DFT results

formula; space group; system; method; remark; result
La2Pt2SbP; P3m1, No. 156; -; r2SCAN+SOC; -; density of states within about 0.4 eV of the Fermi level 0.369 states/eV per atom
Cr3Se8; R-3, No. 148; neutral vacant Se site (VSe) (4-fold site), calculated in a cell of 33 atoms; DFT-PBEsol; -; "density of states within about 0.4 eV of the Fermi level 0.240 states/eV per atom; spin polarisation near the Fermi level 5.07 %; net spin moment of the cell 26.05 μB; largest spin moment on one atom 2.934 μB"
ScTaCr4; F-43m, No. 216; -; DFT-r2SCAN; -; lattice constant a 6.960 Å
Fe8NiGa3; C2, No. 5; far configuration; DFT-HSE06; -; "density of states within about 0.4 eV of the Fermi level 0.363 states/eV per atom; spin polarisation near the Fermi level -37.97 %; net spin moment of the cell 44.98 μB; largest spin moment on one atom 3.034 μB"
Y3RuAl3Sn2; P-62m, No. 189; (10-10) face, thickness t = 12.4 Å; DFT-HSE06; -; density of states within about 0.2 eV of the Fermi level 0.271 states/eV per atom
Sc4Ni2ZnGa; R-3m; (10-10) surface, 3.9 Å film; DFT-PBEsol; -; work function 3.36 eV
CrPd6Zn; Pmmm; Hg substituting for Zn, 1 in 4; DFT-PBEsol; -; substitution energy 0.70 eV
InSbSeTe2; R-3m, No. 166; -; PBEsol+D3; -; calculated smallest direct gap 0.243 eV
Pt3B2; R-3c; -; DFT-PBEsol; -; density of states within about 0.4 eV of the Fermi level 0.151 states/eV per atom
ZrB12; Fm-3m, No. 225; (001) face, thickness t = 7.4 Å; DFT-r2SCAN; -; "mean distance to the nearest neighbour 1.747 Å; distance between the film's outermost nuclei 6.088 Å; shortest distance between two atoms 1.648 Å"
InNH5OF4; P-1, No. 2; neutral vacant F site (VF) (site 4 of 4), calculated in a cell of 24 atoms; r2SCAN0; -; "calculated widest gap near the Fermi level 4.259 eV; calculated gap between filled and empty levels 2.278 eV; net spin moment of the cell 0.996 μB; largest spin moment on one atom 0.422 μB"
MoRuAl4; Cmmm; -; DFT-PBEsol; without LO-TO splitting; highest zone-center phonon frequency 368 cm⁻¹